Calculated properties

compound, system, method, remark, shortest Ta-Ta bond distance [angstrom], d_max(Ta–Ta) [angstrom], bond length between surface Ta and adsorbate F [angstrom], shortest surface–adsorbate Ta–C distance [angstrom], distance from Ta to its farthest bonded C neighbour in the adsorbate [angstrom]
clean Ta(110) surface, "surface Ta atom (bonded to 10 Ta, and to F and 3 C of the adsorbate; 0.1 Å above the adsorbate-free surface's top heavy atom) beside reacted hexafluorobutadiene (split into 4 × F (on Ta) and C4F2 (on Ta)), coverage = 0.81/nm2", r2SCAN+rVV10, other products may be lower, 2.83, 3.34, 2.22, 2.28, 2.59